1. RbNa<sub>2</sub>CrO<sub>4</sub> (I-42m): r2SCAN+U formation energy from the elements -1.98 eV atom⁻¹
2. HoTiSi (P4/nmm): r2SCAN formation energy from the elements -0.74 eV atom⁻¹
3. NiRuTaTe<sub>2</sub> (P2<sub>1</sub>): r2SCAN+rVV10 formation energy from the elements -0.36 eV atom⁻¹
4. Li<sub>3</sub>MoBr<sub>6</sub> (R32): r2SCAN+D4 formation energy from the elements -1.34 eV atom⁻¹
5. CeRhGe<sub>2</sub> (Cmcm): PBE formation energy from the elements -0.79 eV atom⁻¹
6. CsRbZrF6 (F-43m): r2SCAN formation energy from the elements -3.64 eV atom⁻¹
7. FeGaN<sub>2</sub> (Pna2<sub>1</sub>): r2SCAN+rVV10 formation energy from the elements -0.39 eV atom⁻¹
8. Ba2MgMoO6 (Fm-3m): HSE06 formation energy from the elements -2.67 eV atom⁻¹
9. Y<sub>2</sub>B<sub>7</sub>C (Pmc2<sub>1</sub>): r2SCAN formation energy from the elements -0.57 eV atom⁻¹
10. GaBO<sub>3</sub> (C2/c): PBE formation energy from the elements -2.02 eV atom⁻¹
11. Fe6SiAs2 (P-62m): PBE formation energy from the elements -0.15 eV atom⁻¹
12. Ag<sub>2</sub>MnF<sub>6</sub> (P-31m): r2SCAN+U formation energy from the elements -2.01 eV atom⁻¹
13. rhombohedral CdUO<sub>4</sub>: r2SCAN formation energy from the elements -2.64 eV atom⁻¹
14. V6GeSe (Pm-3): PBE formation energy from the elements -0.33 eV atom⁻¹
15. Cs2Pb2S3 (R-3m): r2SCAN+rVV10 formation energy from the elements -0.86 eV atom⁻¹
16. Li<sub>4</sub>NF (R-3m): HSE06 formation energy from the elements -1.18 eV atom⁻¹
17. Cr<sub>5</sub>F<sub>13</sub> (C2/m): HSE06 formation energy from the elements -2.94 eV atom⁻¹
18. Tl2OsO2Cl4 (I4/mmm): r2SCAN+rVV10 formation energy from the elements -1.03 eV atom⁻¹
19. SrMgSb2 (Imm2): r2SCAN formation energy from the elements -0.87 eV atom⁻¹
20. L12 GdAl<sub>3</sub>: r2SCAN formation energy from the elements -0.42 eV atom⁻¹
21. CsReF6 (P-1): r2SCAN+rVV10 formation energy from the elements -2.68 eV atom⁻¹
22. KLi<sub>2</sub>CuSe<sub>2</sub> (P4/nmm): r2SCAN formation energy from the elements -1.05 eV atom⁻¹
23. Mn<sub>4</sub>SnBi<sub>3</sub> (Pmm2): r2SCAN formation energy from the elements -0.03 eV atom⁻¹
24. SrCaTiO<sub>4</sub> (Cmcm): r2SCAN formation energy from the elements -3.31 eV atom⁻¹
25. SrCoGeO<sub>4</sub> (Cc): r2SCAN+U formation energy from the elements -2.19 eV atom⁻¹
26. RaSnCl<sub>6</sub> (R-3): r2SCAN+rVV10 formation energy from the elements -1.90 eV atom⁻¹
27. YIn<sub>3</sub>Cl<sub>6</sub> (P2<sub>1</sub>/c): r2SCAN+rVV10 formation energy from the elements -1.67 eV atom⁻¹
28. Fr<sub>5</sub>Co<sub>2</sub>O<sub>7</sub> (Cmm2): r2SCAN+U formation energy from the elements -1.16 eV atom⁻¹
29. SrPd<sub>2</sub>AuSi<sub>2</sub> (Cmmm): r2SCAN formation energy from the elements -0.58 eV atom⁻¹
30. IrBe<sub>2</sub> (I4/mmm): r2SCAN formation energy from the elements -0.57 eV atom⁻¹
31. LiMn<sub>4</sub>GaAs<sub>4</sub> (I-42m): r2SCAN formation energy from the elements -0.43 eV atom⁻¹
32. LaAu<sub>2</sub>Sn (Fm-3m): r2SCAN formation energy from the elements -0.74 eV atom⁻¹